DFT results

r2SCAN+U gives CuFeO3 [R-3, #148] (elements: metals) an energy of the cheapest swap of two unlike atoms of 0.26 eV.
r²SCAN gives Hf4Al3 [P6/mmm, #191] (elements: metals) an energy of the cheapest swap of two unlike atoms of 2.72 eV.
HSE gives DyInO3 [P63cm] (elements: metals) an energy of the cheapest swap of two unlike atoms of 1.10 eV.